Computed values

r2SCAN run on tetragonal GdB2C2 (P4/mbm) finished: ρ = 6.44 g/cc, energy above the convex hull of competing phases = -69 meV atom⁻¹, cohesive energy (E_coh) = 6.84 eV/atom, total density of states (TDOS) at E_F = 0.17 per eV per atom
r2SCAN, with independent particles run on Sc7Ge2Te2 (Imm2) finished: imaginary part of the film's refractive index at 365 nm = 1.86, n (film, λ = 365 nm) = 2.40